compound; system; method; remark; first vertical ionization energy [eV]; adiabatic ionization energy [eV]; electron affinity (adiabatic, anion in loosely held pieces) [eV]; vertical detachment energy (VDE) of the anion as a loosely bound fragment complex [eV]
gaseous B(OEt); name: ethoxoboron; B2GP-PLYP-D3(BJ)//ωB97X-D3(BJ); not checked against measurements; 8.92; 8.60; 0.89; 2.64